Crystal	Symmetry	System	Method	Result
rhodochrosite (manganous carbonate)	R-3c	-	r2SCAN+SOC	magnetic anisotropy constant -0.13 MJ/m³; magnetic anisotropy energy -0.042 meV per magnetic atom
orthorhombic Zn5PtPd6	Immm	-	DFT (r2SCAN)	mean Bader charge (Pd) -0.35 e; mean Bader charge (Pt) -0.53 e; mean Bader charge (Zn) 0.52 e
triclinic ordered Mg0.25Cd0.75SeO3	P-1	-	DFT (r2SCAN)	shear modulus 24.5 GPa; Young's modulus 63.0 GPa; Poisson ratio 0.29; density 4.90 g/cm³; hydrostatic bulk modulus 48.4 GPa; universal anisotropy index 0.26
tetragonal InPd6La	P4/mmm	-	DFT (r2SCAN)	electrons per atom (filled shells, La 5d) 2.2; band centre from the Fermi level (filled shells, La 5d) -2.69 eV; electrons per atom (filled shells, La 4f) 0.3; band centre from the Fermi level (filled shells, La 4f) -2.19 eV; electrons per atom (filled shells, Pd 4d) 9.3; band centre from the Fermi level (filled shells, Pd 4d) -2.41 eV
monoclinic hafnium fluoride	-	-	DFT (r2SCAN)	computed least direct gap 6.27 eV; computed band gap with spin-orbit coupling 6.14 eV
tetragonal PtMg	P4/mmm	-	DFT (r2SCAN)	absorption of a small sphere in water (400 to 700 nm) 21 μm²/μm³; absorption of a small sphere in water (700 to 1350 nm) 3.5 μm²/μm³
rhombohedral barium zirconium borate (BaZr(BO3)2)	R-3	-	DFT (r2SCAN)	energy above hull 0.0 meV/atom; cohesive energy 6.89 eV/atom; density 4.37 g/cm³
rhombohedral Pu3CrK3S8	R-3m	-	r2SCAN+rVV10	formation energy -1.7 eV per atom
Ti12PtAl3	P4/mmm	-	DFT (r2SCAN)	nearest neighbours (Ti–Al) 2.83 Å; nearest neighbours (Ti–Pt) 2.83 Å; nearest neighbours (Ti–Ti) 2.83 Å
tetragonal Sn2AuZr	P4/nmm	-	DFT (r2SCAN)	bulk modulus 103 GPa
triclinic C13H11NO5S	P-1	-	r2SCAN+rVV10	electrons per atom (filled shells, N 2p) 2.9; band centre from the valence band top (filled shells, N 2p) -5.49 eV; electrons per atom (filled shells, S 3p) 3.9; band centre from the valence band top (filled shells, S 3p) -2.20 eV
CaMg2Ga	P4/nmm	-	DFT (r2SCAN)	width of hyperbolic range 0.49 eV; mean interband ε2 from 800 to 2500 nm 36
monoclinic KTeO2Br	P21/m	-	r2SCAN+SOC	valence spin splitting 0.00 meV; valence spin splitting coefficient α 0.00 eV Å; conduction spin splitting 0.00 meV; conduction spin splitting coefficient α 0.00 eV Å
Ca3Cu2In3	C2/m	-	DFT (r2SCAN)	wavelength (dip in reflectance) 580 nm; reflectance (dip in reflectance) 57 %
orthorhombic Ag3Gd2CsTe5	Cmcm	-	r2SCAN+rVV10	sizes of spin moments (with spin-orbit coupling, Gd) 6.99 μB
hexagonal Ga3IrY3Si2	P-62m	-	DFT (r2SCAN)	electrons per atom (filled shells, Ga 4p) 2.2; band centre from the Fermi level (filled shells, Ga 4p) -3.87 eV; electrons per atom (filled shells, Si 3p) 3.0; band centre from the Fermi level (filled shells, Si 3p) -3.09 eV
orthorhombic IrNi4Ca	Cmmm	-	DFT (r2SCAN)	interband ε2 (3 eV) 11; interband ε2 (5 eV) 5.3
hexagonal Co3ScGe2	P6/mmm	-	DFT (r2SCAN)	states at the Fermi level 0.45 per eV per atom
CrPt2Si3	Pmc21	-	DFT (r2SCAN)	elastic constant (C11) 295 GPa; elastic constant (C12) 137 GPa; elastic constant (C13) 109 GPa; elastic constant (C22) 357 GPa; elastic constant (C23) 96.7 GPa; elastic constant (C33) 381 GPa
tetragonal ZnCu2O4	I41/a	-	DFT (r2SCAN)	electrons per atom (filled shells, Cu 3d) 9.0; band centre from the valence band top (filled shells, Cu 3d) -3.24 eV; electrons per atom (filled shells, Zn 3d) 9.9; band centre from the valence band top (filled shells, Zn 3d) -4.43 eV; electrons per atom (filled shells, O 2p) 5.0; band centre from the valence band top (filled shells, O 2p) -3.12 eV
tetragonal CoW2	I4/mcm	-	DFT (r2SCAN)	electrons per atom (filled shells, W 5d) 5.0; band centre from the Fermi level (filled shells, W 5d) -2.91 eV; electrons per atom (filled shells, Co 3d) 7.8; band centre from the Fermi level (filled shells, Co 3d) -2.66 eV
monoclinic C14H15NO2	P21	-	r2SCAN+rVV10	mean Bader charge (C) 0.18 e; mean Bader charge (H) 0.07 e; mean Bader charge (O) -1.11 e; mean Bader charge (N) -1.33 e
tetragonal IrRuMn2	P4/mmm	-	DFT (r2SCAN)	volume 13 Å³ per atom
ZrMo2O8	P-3m1	-	hybrid DFT (HSE06)	computed band gap 4.6 eV
orthorhombic RaBrCl	Pnma	-	r2SCAN+rVV10	distance to the next valence band 0.00 eV
orthorhombic SnAg2TeSe2	Cmc21	-	r2SCAN+rVV10	mean Bader basin volume (Ag) 24.3 Å³; mean Bader basin volume (Sn) 23.7 Å³; mean Bader basin volume (Te) 39.5 Å³; mean Bader basin volume (Se) 31.6 Å³
monoclinic AgMg3Y	P21/m	-	DFT (r2SCAN)	absorption of a small sphere in water (400 to 700 nm) 18 μm²/μm³; absorption of a small sphere in water (700 to 1350 nm) 4.3 μm²/μm³
rhombohedral PtRh3La2	R-3m	-	DFT (r2SCAN)	permittivity at 633 nm (ε1) -8.6; permittivity at 633 nm (ε2) 26
monoclinic WO5Se	Cc	-	hybrid DFT (HSE06)	computed least direct gap 3.71 eV; computed band gap with spin-orbit coupling 3.66 eV; computed least direct gap with spin-orbit coupling 3.68 eV
monoclinic AgScSe2O8	C2/m	-	DFT (r2SCAN)	elastic constant (C46) 9.0 GPa
orthorhombic CrPdAgO4	Imma	-	r2SCAN+U	shear modulus 39.4 GPa; Young's modulus 109 GPa; Poisson ratio 0.39; density 6.60 g/cm³; hydrostatic bulk modulus 162 GPa; universal anisotropy index 0.43
K3YNp2Te6	C2/m	237Np Mössbauer spectrum	r2SCAN+rVV10	isomer shift against NpAl2 (Np) 25 mm/s